Calculated properties

Crystal & Symmetry & System & Functional & Shortest K–As bond length, q = -2 [Å] & Displacement of K from the lattice site in charge state -2 [Å] \\
\hline
luzonite Ga$_{3}$AlAs$_{4}$ & P-43m & K replacing Ga ($\mathrm{K_{Ga}}$), an ordered alloy & DD-RSH-CAM & 2.89 & 0.86 \\